First-principles data

compound  space group  measured  theory  result
K2 O8 Pd1 Se2  P-1  -  DFT-r2SCAN  distance to the next valence band 0.02 eV
N1 Sn2 Ti6  P-3m1  -  DFT-r2SCAN  electrons per atom (filled shells, N 2p) 4.1; band centre from the Fermi level (filled shells, N 2p) -5.46 eV
Bi1 O6 Sr2 Y1  Pn-3  -  DFT-r2SCAN  gap slope with pressure 55.2 meV/GPa; calculated gap slope with log volume -7.31 eV; calculated least direct gap slope with log volume -7.31 eV; hydrostatic bulk modulus 132 GPa
Lu1 Na1 O8 Pd6  Pm-3  -  DFT-r2SCAN  mean Bader charge (Na) 0.89 e; mean Bader charge (Lu) 2.21 e; mean Bader charge (Pd) 0.84 e; mean Bader charge (O) -1.02 e
Pd7 Pt5  C2/m  -  DFT-r2SCAN  states at the Fermi level 1.38 per eV per atom
Mg5Sn3  Cmmm  -  DFT-r2SCAN  shear modulus 12.0 GPa; Young's modulus 32.7 GPa; Poisson ratio 0.37; density 4.21 g/cm³; hydrostatic bulk modulus 39.3 GPa; universal anisotropy index 4.6
Ba2RhSn6  P-3m1  -  DFT-r2SCAN  bulk modulus 39 GPa
Ag2 Br6 Ca1 Na2  C2/m  -  r2SCAN+rVV10  electron effective mass 0.32 electron masses
As3 Hf2 Sc1  C2/m  -  DFT-r2SCAN  electrons per atom (filled shells, Sc 3d) 1.8; band centre from the Fermi level (filled shells, Sc 3d) -2.84 eV; electrons per atom (filled shells, Hf 5d) 3.0; electrons per atom (filled shells, As 4s) 1.5; band centre from the Fermi level (filled shells, As 4s) -11.62 eV; electrons per atom (filled shells, As 4p) 3.9
Cu2AsSeS2  Cmc21  -  DFT-r2SCAN  permittivity at 633 nm (ε1) 8.0; permittivity at 633 nm (ε2) 2.5
Ag3 Pd12 Pt1  P4/mmm  -  DFT-r2SCAN  formation energy 0.0 eV per atom
Eu2BN2Br  R-3m  -  DFT-HSE06  calculated least direct gap 1.79 eV
gamma-sodium molybdate  -  -  DFT-r2SCAN  electrons per atom (filled shells, Mo 4d) 3.5; band centre from the valence band top (filled shells, Mo 4d) -3.24 eV; electrons per atom (filled shells, O 2p) 4.9; band centre from the valence band top (filled shells, O 2p) -1.49 eV
C11H11Br2NO5  P-1  -  r2SCAN+rVV10 shifted to the HSE06 gap  refractive index at long wavelengths 1.74; electronic permittivity 3.03; refractive index at 589 nm 1.78; birefringence at long wavelengths 0.117; birefringence at 589 nm 0.122; Abbe number 20
Mn1 Ni9 Si2  P4/mmm  -  DFT-r2SCAN  elastic constant (C11) 309 GPa; elastic constant (C12) 165 GPa; elastic constant (C13) 179 GPa; elastic constant (C33) 296 GPa; elastic constant (C44) 146 GPa; elastic constant (C66) 141 GPa
SrFeNpO5  C2/c  -  DFT-HSE06  sizes of the largest moments within atomic spheres (Fe) 3.30 μB; sizes of the largest moments within atomic spheres (Np) 1.09 μB
Ag5 Y1  F-43m  -  DFT-r2SCAN  nearest neighbours (Ag–Ag) 2.73 Å; nearest neighbours (Y–Ag) 3.22 Å
Cu2 In1  Fd-3m  -  DFT-r2SCAN  volume 15 Å³ per atom
rhombohedral lead metaniobate  R3m  refractive index 2.476 (changbaiite, at 589 nm, along c)  r2SCAN shifted to the HSE06 gap  refractive index at long wavelengths 2.28; electronic permittivity 5.21; refractive index at 589 nm 2.36; birefringence at long wavelengths 0.080; birefringence at 589 nm 0.088; Abbe number 22
La6GeSe2S3  C2/m  -  r2SCAN+rVV10  interband ε2 (0.5 eV) 48; interband ε2 (0.75 eV) 12; interband ε2 (1 eV) 5.5; interband ε2 (1.25 eV) 4.0; interband ε2 (1.5 eV) 4.3; interband ε2 (2 eV) 5.4
Ag1 Cr4 Cu1 Se8  F-43m  -  DFT-r2SCAN  elastic constant (C11) 101 GPa; elastic constant (C12) 62.6 GPa; elastic constant (C44) 24.3 GPa
Co2 Sb2 Sc1 Ti1  Pmn2_1  -  DFT-r2SCAN  mean Bader charge (Sc) 1.51 e; mean Bader charge (Ti) 1.38 e; mean Bader charge (Co) -0.88 e; mean Bader charge (Sb) -0.57 e
Cs1 In1 O8 S2  P-3  -  r2SCAN shifted to the HSE06 gap  onset of direct absorption at 1 per μm 6.80 eV; calculated onset above band gap 0.54 eV; onset of direct absorption at 10 per μm 7.25 eV; direct absorption at 589 nm 0.00 per μm; efficiency of an ideal solar cell 0.5 μm thick by direct absorption 0.0 %
O3 Sn1 Tl2  Pnma  -  DFT-r2SCAN  electron effective mass 0.34 electron masses
Cd1 I8 Li6  Fm-3m  -  DFT-HSE06  calculated least direct gap 3.25 eV; calculated band gap with spin-orbit coupling 2.96 eV; calculated least direct gap with spin-orbit coupling 2.96 eV
La2ScPd2  P4/mbm  -  DFT-r2SCAN  unscreened plasma energy of free electrons 2.75 eV; least unscreened plasma energy over polarisations 2.47 eV; lowest plasmon 10.74 eV; plasmonic quality −ε1/ε2 at 633 nm 0.11; sunlight absorbed by an opaque piece 42 %; daylight through a 10 nm film 28 %
trifluorosulfonium tetrafluoroborate  Pnma  -  r2SCAN+rVV10  electrons per atom (filled shells, B 2p) 0.8; band centre from the valence band top (filled shells, B 2p) -4.03 eV; electrons per atom (filled shells, S 3p) 1.8; band centre from the valence band top (filled shells, S 3p) -6.19 eV; electrons per atom (filled shells, F 2p) 5.3; band centre from the valence band top (filled shells, F 2p) -2.98 eV
Yb(O2)F2  C2/m  -  r2SCAN+rVV10 shifted to the HSE06 gap  refractive index at long wavelengths 1.99; electronic permittivity 3.98; refractive index at 589 nm 2.47; birefringence at long wavelengths 0.971; birefringence at 589 nm 1.961; onset of direct absorption at 1 per μm 2.56 eV
Al12 Ca1 Ir6  R-3m  -  DFT-r2SCAN  mean Bader charge (Ca) 1.44 e; mean Bader charge (Ir) -3.94 e; mean Bader charge (Al) 1.85 e
Dy1 Ge6 Mn6  P6/mmm  -  DFT-r2SCAN  resistivity times mean free path along worst axis 91.7 ×10⁻¹⁶ Ω m²
F10 Mg1 Zr2  C2/c  -  DFT-r2SCAN  quadrupole coupling size (Zr) 23.0 MHz; highest NQR line (Zr) 6.30 MHz
Fe3 Ti2 V1  P4/mmm  -  DFT-r2SCAN  mean Bader basin volume (Ti) 10.2 Å³; mean Bader basin volume (V) 10.9 Å³; mean Bader basin volume (Fe) 16.2 Å³